Simulation summary

[vdW-DF2] CoIr4Ru4 (space group Imm2) (remark: doubtful: it includes the strain energy of another functional's geometry): excess enthalpy over a mechanical mixture of I4/mmm Ir4Co5 and I4/mmm Ir4Ru5 = 13.66 meV per atom